YNiRhGe2 (space group I-4m2) / DFT-r2SCAN / PDOS(EF) of yttrium 4d orbitals per eV per atom of Y 0.59 / PDOS(EF) of nickel 3d orbitals per eV per atom of Ni 0.56 / PDOS(EF) of rhodium 4d orbitals per eV per atom of Rh 0.61 / PDOS(EF) of germanium 4s orbitals per eV per atom of Ge 0.032 / PDOS(EF) of germanium 4p orbitals per eV per atom of Ge 0.25
Ba3Mg2Zn3 (space group Cmcm) / DFT-r2SCAN / PDOS(EF) of barium 5d orbitals per eV per atom of Ba 0.89 / PDOS(EF) of zinc 3d orbitals per eV per atom of Zn 0.004
Pd9SnSb2 (space group P4/mmm) / DFT-r2SCAN / PDOS(EF) of palladium 4d orbitals per eV per atom of Pd 0.40 / PDOS(EF) of tin 5s orbitals per eV per atom of Sn 0.044 / PDOS(EF) of tin 5p orbitals per eV per atom of Sn 0.36 / PDOS(EF) of antimony 5s orbitals per eV per atom of Sb 0.051 / PDOS(EF) of antimony 5p orbitals per eV per atom of Sb 0.85
Hf4CoGe (space group P4/mcc) / DFT-r2SCAN / PDOS(EF) of hafnium 5d orbitals per eV per atom of Hf 1.24 / PDOS(EF) of cobalt 3d orbitals per eV per atom of Co 0.94 / PDOS(EF) of germanium 4s orbitals per eV per atom of Ge 0.028 / PDOS(EF) of germanium 4p orbitals per eV per atom of Ge 0.18
SrPdAl (space group Pnma) / DFT-r2SCAN / PDOS(EF) of strontium 4d orbitals per eV per atom of Sr 0.38 / PDOS(EF) of palladium 4d orbitals per eV per atom of Pd 0.18 / PDOS(EF) of aluminum 3p orbitals per eV per atom of Al 0.63
IrZn3 (space group P6_3/mmc) / DFT-r2SCAN / PDOS(EF) of iridium 5d orbitals per eV per atom of Ir 0.53 / PDOS(EF) of zinc 3d orbitals per eV per atom of Zn 0.012
Ca3RhSi3 (space group Cmcm) / DFT-r2SCAN / PDOS(EF) of calcium 3d orbitals per eV per atom of Ca 0.30 / PDOS(EF) of rhodium 4d orbitals per eV per atom of Rh 0.68 / PDOS(EF) of silicon 3p orbitals per eV per atom of Si 0.46
LaNi2Ag3 (space group P6/mmm) / DFT-r2SCAN / PDOS(EF) of lanthanum 5d orbitals per eV per atom of La 0.59 / PDOS(EF) of lanthanum 4f orbitals per eV per atom of La 0.044 / PDOS(EF) of nickel 3d orbitals per eV per atom of Ni 0.29 / PDOS(EF) of silver 4d orbitals per eV per atom of Ag 0.049
LiMgPd4Sn2 (space group R-3m) / DFT-r2SCAN / PDOS(EF) of palladium 4d orbitals per eV per atom of Pd 0.25 / PDOS(EF) of tin 5s orbitals per eV per atom of Sn 0.081 / PDOS(EF) of tin 5p orbitals per eV per atom of Sn 0.56
CoNiPt (space group P2_1/m) / DFT-r2SCAN / PDOS(EF) of cobalt 3d orbitals per eV per atom of Co 1.12 / PDOS(EF) of nickel 3d orbitals per eV per atom of Ni 0.98 / PDOS(EF) of platinum 5d orbitals per eV per atom of Pt 0.47
Ca3TaO6 (space group R-3) / DFT-r2SCAN / PDOS(EF) of calcium 3d orbitals per eV per atom of Ca 0.081 / PDOS(EF) of tantalum 5d orbitals per eV per atom of Ta 0.012 / PDOS(EF) of oxygen 2p orbitals per eV per atom of O 1.19
BaAuIn2Si (space group I4mm) / DFT-r2SCAN / PDOS(EF) of barium 5d orbitals per eV per atom of Ba 0.34 / PDOS(EF) of gold 5d orbitals per eV per atom of Au 0.064 / PDOS(EF) of indium 5s orbitals per eV per atom of In 0.079 / PDOS(EF) of indium 5p orbitals per eV per atom of In 0.28 / PDOS(EF) of silicon 3p orbitals per eV per atom of Si 0.27
La6FeAl2 (space group P-62m) / DFT-r2SCAN / PDOS(EF) of lanthanum 5d orbitals per eV per atom of La 0.62 / PDOS(EF) of lanthanum 4f orbitals per eV per atom of La 0.073 / PDOS(EF) of iron 3d orbitals per eV per atom of Fe 0.42 / PDOS(EF) of aluminum 3p orbitals per eV per atom of Al 0.41
Y5Ir4Si14 (space group P2_1/c) / DFT-r2SCAN / PDOS(EF) of yttrium 4d orbitals per eV per atom of Y 0.48 / PDOS(EF) of iridium 5d orbitals per eV per atom of Ir 0.47 / PDOS(EF) of silicon 3p orbitals per eV per atom of Si 0.20
Zr2Ni2P3 (space group C2/m) / DFT-r2SCAN / PDOS(EF) of zirconium 4d orbitals per eV per atom of Zr 0.45 / PDOS(EF) of nickel 3d orbitals per eV per atom of Ni 0.44 / PDOS(EF) of phosphorus 3p orbitals per eV per atom of P 0.20
Ti2CoAg (space group P4/mmm) / DFT-r2SCAN / PDOS(EF) of titanium 3d orbitals per eV per atom of Ti 1.21 / PDOS(EF) of cobalt 3d orbitals per eV per atom of Co 0.28 / PDOS(EF) of silver 4d orbitals per eV per atom of Ag 0.067